First-principles data

According to HISS, Ga_Al-V_N in wurtzite AlN (total spin moment of 0 μB in the +1 charge state and 1 μB in the 0 charge state) (remark: this method missed its lab check) has a (0/1+) CTL above the VBM of 4.66 eV and a (0/1+) CTL below the CBM of 1.96 eV.